According to r2SCAN, CuNb3O8 in P21/c has a nearest neighbours (Nb–O) of 1.84 Å and a nearest neighbours (Cu–O) of 2.08 Å. At the r²SCAN+U level, Na$_{3}$Mn(CO$_{3}$)(PO$_{4}$) in P2$_{1}$/m shows a nearest neighbours (C–O) of 1.28 Å, a nearest neighbours (P–O) of 1.54 Å, a nearest neighbours (Mn–O) of 2.09 Å and a nearest neighbours (Na–O) of 2.31 Å. At the r2SCAN level, ZnMo$_{2}$O$_{7}$ in P2$_{1}$ shows a nearest neighbours (Mo–O) of 1.73 Å and a nearest neighbours (Zn–O) of 1.96 Å. At the r²SCAN+rVV10 level, ZrSeS in P3m1 shows a nearest neighbours (Zr–S) of 2.56 Å and a nearest neighbours (Zr–Se) of 2.69 Å. According to r2SCAN, Ca$_{4}$BiPO in I4mm has a nearest neighbours (Ca–O) of 2.29 Å, a nearest neighbours (Ca–P) of 2.89 Å and a nearest neighbours (Ca–Bi) of 3.20 Å. At the r2SCAN level, olivine-type Na$_{2}$ZnCl$_{4}$ shows a nearest neighbours (Zn–Cl) of 2.24 Å and a nearest neighbours (Na–Cl) of 2.76 Å. According to r²SCAN+rVV10, In$_{2}$SiF$_{6}$ in Fmmm has a nearest neighbours (Si–F) of 1.69 Å and a nearest neighbours (In–F) of 2.47 Å. At the r2SCAN level, RbMg(CO3)F in P-62m shows a nearest neighbours (C–O) of 1.28 Å, a nearest neighbours (Mg–F) of 1.97 Å and a nearest neighbours (Rb–O) of 2.94 Å.